Calculated properties

Q: What does GW (G0W0@PBE) give for NaPbIrH6 [F-43m]?
A: The theoretical smallest direct gap is 3.029 eV.

Q: What does r²SCAN+D3(BJ)-ATM give for a sheet of HfPtSe2Te2 [Cm] (3 layers) (remark: doubtful: the gap is so narrow that the bands may be crossed or inverted)?
A: The theoretical smallest direct gap is 0.530 eV.

Q: What does HSE06 give for Al6PAs5(010) surface [Cm] (18.0 Å thin film)?
A: The theoretical smallest direct gap is 2.169 eV.

Task: estimate the MGGAC result for CsAlTe2 [I4/mcm].
Answer: theoretical smallest direct gap 3.130 eV